With r2SCAN+U, we obtain for Cr2TeO6 (P42/mnm) a formation energy of -1.91 eV/atom.
Calculations on ScAl2F9 (#164) with DFT (r2SCAN) yield a formation energy of -3.99 eV/atom.
With r2SCAN+rVV10, we obtain for CsLaS2 (#166) a formation energy of -2.19 eV/atom.
With DFT (r2SCAN), we obtain for SrAl2As2O7 (R32) a formation energy of -2.53 eV/atom.
With DFT (r2SCAN), we obtain for Rb3NaBe2F8 (#164) a formation energy of -3.30 eV/atom.
Calculations on Ca3SeO6 (R-3) with DFT (r2SCAN) yield a formation energy of -2.35 eV/atom.
With DFT (r2SCAN), we obtain for MgCr2Se4 (#227) a formation energy of -1.03 eV/atom.
With r2SCAN+rVV10, we obtain for ordered Hg0.5Zn0.5Se (#31) a formation energy of -0.52 eV/atom.